According to DD-PBE0 on HSE06 geometries, a defect pair of an O interstitial and Cl substituting for O in m-ZrO2 (charge -2, spin 1/2, on the O site with 3 Zr at a mean 2.09 Å, about C1 symmetry, nucleus: Zr with 7 O at 2.05 to 2.21 Å, 3.38 Å from the atom with the most spin) (remark: not checked against measurements) has a quadrupole coupling eQVzz/h of ⁹¹Zr of -28.3 MHz. At the DD-PBE0 on HSE06 geometries level, a defect pair of Ta substituting for Hf and Sc substituting for Hf in ZrHfO4 (space group #7) (polar orthorhombic phase, Hf and Zr in alternate (001) planes, charge +1, spin 1/2, about C1 symmetry, nucleus: Zr with 7 O at 2.02 to 2.27 Å, 2.27 Å from the atom with the most spin) shows a quadrupole coupling eQVzz/h of ⁹¹Zr of -34.9 MHz and a net spin on the atom (in its Voronoi cell) of -0.009 electrons.